DFT results

## La8SnGe5 in I-4
DFT-r2SCAN results
ΔHf: -0.96 eV atom⁻¹

## Ni7Co4Fe in #2
DFT-r2SCAN results
ΔHf: -0.03 eV atom⁻¹

## PbPdBr5 in C2/c
r²SCAN+rVV10 results
ΔHf: -0.62 eV atom⁻¹

## Ta3AuN in Cmcm
DFT-r2SCAN results
ΔHf: -0.61 eV atom⁻¹

## Sr2PtGa2 in C2/m
DFT-r2SCAN results
ΔHf: -0.71 eV atom⁻¹

## Pt7Ag5 in Pmm2
DFT-r2SCAN results
ΔHf: -0.03 eV atom⁻¹

## ScTi2Rh3 in P4/mmm
DFT-r2SCAN results
ΔHf: -0.88 eV atom⁻¹

## CeAu2ZnGe in I4mm
DFT-r2SCAN results
ΔHf: -0.59 eV atom⁻¹

## ULi2N2 in #164
DFT-r2SCAN results
ΔHf: -1.10 eV atom⁻¹

## Zn3Mn2Ta4O16 in P1
r²SCAN+U results
ΔHf: -2.58 eV atom⁻¹

## IrCoBaP2 in #119
DFT-r2SCAN results
ΔHf: -0.91 eV atom⁻¹

## La4SrSe5 in #12
r²SCAN+rVV10 results
ΔHf: -2.27 eV atom⁻¹

## CrN4H12ICl2 in #12
r²SCAN+U+rVV10 results
ΔHf: -0.66 eV atom⁻¹

## CaK2P2O7 in #14
DFT-r2SCAN results
ΔHf: -2.74 eV atom⁻¹

## C17H15BrO3 in #2
r²SCAN+rVV10 results
ΔHf: -0.13 eV atom⁻¹

## Cu4HfMg in #216
DFT-r2SCAN results
ΔHf: -0.15 eV atom⁻¹

## SrKBP2O8 in #9
DFT-r2SCAN results
ΔHf: -2.74 eV atom⁻¹

## FrClF4 in C2/c
DFT-r2SCAN results
ΔHf: -1.53 eV atom⁻¹

## Ba2TeI in #166
r²SCAN+rVV10 results
ΔHf: -1.88 eV atom⁻¹

## Ba2TeS in #59
r²SCAN+rVV10 results
ΔHf: -2.24 eV atom⁻¹

## RbTlC2O6 in #15
DFT-r2SCAN results
ΔHf: -1.43 eV atom⁻¹

## Sn3Mg2La2 in #12
DFT-r2SCAN results
ΔHf: -0.64 eV atom⁻¹

## Ga4In3Mg2 in #15
DFT-r2SCAN results
ΔHf: 0.01 eV atom⁻¹

## LiInTeSe in Cc
r²SCAN+rVV10 results
ΔHf: -0.88 eV atom⁻¹